Calculated properties

Task: estimate the DFT-PBE result for matlockite-type BaFCl (space group No. 129).
Answer: hole conductivity effective mass (directional harmonic mean) 1.767 m_e and ω_max(Γ) of the simulation cell 275.7 cm-1

Q: What does PW91 give for Sr2OsH6 (space group No. 225) (remark: doubtful)?
A: The hole conductivity effective mass (directional harmonic mean) is 5.086 m_e.